YPtZn₂ (Pmmn, #59) by r2SCAN → E_form -0.78 eV/atom